Computed values

Q: What does PBEsol give for a (111)-oriented film of AuGa2 (~10 Å thick, outermost Ga replaced by In)?
A: The work function is 4.03 eV.

Q: What does HSE06 give for a (10-10) slab of LaIr (space group P6_3/mmc, no. 194) (t_film = 11.5 Å)?
A: The work function is 2.04 eV.